DFT results

BaGe2As2 in P42mc, Se substituting for As, 1 in 16 by HSE06 => substitution energy -0.08 eV
D022 Al3Ta, Fe at the Al position (Fe_{Al}) (site 1 of 2), substitution level 1/27 by HSE06 => substitution energy 0.61 eV
SnHgCu2STe3 in Cm, Cd at the Hg position (Cd_{Hg}), substitution level 1/4 by r2SCAN+SOC (remark: doubtful: it includes the strain energy of another functional's geometry) => substitution energy -0.69 eV
Mg2GeO4 in Fd-3m, Bi at the Ge position (Bi_{Ge}), substitution level 1/8 by r2SCAN+D3(BJ)-ATM => substitution energy 3.55 eV
GaPdY2 in P4/mmm, Ge at the Ga position (Ge_{Ga}), substitution level 1/8 by PBEsol => substitution energy -0.29 eV
Nb3Te4 in P63/m, S substituting for Te (6-fold site), 1 in 16 by r2SCAN+D3(BJ) => substitution energy -1.20 eV
CoSi in P2_1/c, Ir at the Co position (Ir_{Co}), substitution level 1/16 by HSE06 (remark: doubtful: it includes the strain energy of another functional's geometry) => substitution energy -0.64 eV
Sn3In in I4/mmm, Ge at the In position (Ge_{In}), substitution level 1/8 by GAM => substitution energy 0.32 eV
U3As4 in I-43d, Nb substituting for U, 1 in 12 by PBEsol => substitution energy 0.89 eV
PdCaF4 in I4/mcm, Sc at the Ca position (Sc_{Ca}), substitution level 1/4 by PET-OMat-S (machine-learned potential) => substitution energy -0.40 eV
In2Sc6O in Fm-3m, Si at the In position (Si_{In}), substitution level 1/8 by MACE-MPA-0 (machine-learned potential) => substitution energy -0.08 eV
Y2CSe in P63/mmc, Sb substituting for Se, 1 in 8 by vdW-DF3-opt1 (remark: doubtful: it includes the strain energy of another functional's geometry) => substitution energy 2.99 eV
Co6NbTi in P-6m2, W at the Nb position (W_{Nb}), substitution level 1/6 by PBEsol => substitution energy 0.05 eV
RhIrY2 in P4/mmm, Fe at the Rh position (Fe_{Rh}), substitution level 1/8 by r2SCAN+rVV10 => substitution energy 2.27 eV
La6Sb2AsTe3 in P-1, Ba at the La position (Ba_{La}) (next to 2 As, 1 Sb and 3 Te), substitution level 1/18 by PET-MAD-S 1.6 (machine-learned potential) => substitution energy -0.07 eV
glaserite-type Mo2NaK3O8 in P-3m1, S at the O position (S_{O}) (3-fold site), substitution level 1/24 by HSE06 => substitution energy 2.07 eV
Ag3NiCo4 in Pmm2, Fe at the Ni position (Fe_{Ni}), substitution level 1/4 by PBEsol => substitution energy -0.13 eV
Zn4Cd2S3Se3 in Pmm2, Bi at the Se position (Bi_{Se}) (site 2 of 3), substitution level 1/6 by optPBE-vdW (remark: doubtful) => substitution energy 2.59 eV
TiNb2C2 in C2/c, Si substituting for C, 1 in 12 by GAM (remark: doubtful: it includes the strain energy of another functional's geometry) => substitution energy 2.01 eV
La3Pd2Ni7 in C2/m, Co substituting for Pd, 1 in 6 by PET-OMat-S (machine-learned potential) => substitution energy 1.17 eV
Ti2Ba3O6 in I4/mmm, Sn at the Ti position (Sn_{Ti}), substitution level 1/6 by PBEsol (remark: doubtful: it relaxed to a cell whose proportions differ from the given one's by over 8%) => substitution energy 3.29 eV
PtSn3S6Se2 in P3m1, Sb at the Se position (Sb_{Se}) (next to 3 Pt), substitution level 1/6 by PET-OMat-S+D3(BJ) (machine-learned potential) => substitution energy 0.68 eV
Al4PtCo3 in P4/mmm, Zn at the Al position (Zn_{Al}), substitution level 1/16 by BEEF-vdW (remark: doubtful: it includes the strain energy of another functional's geometry) => substitution energy 1.02 eV
Zr5Sc3N8 in R-3m, As at the N position (As_{N}) (next to 3 Sc and 3 Zr), substitution level 1/16 by r2SCAN => substitution energy 4.52 eV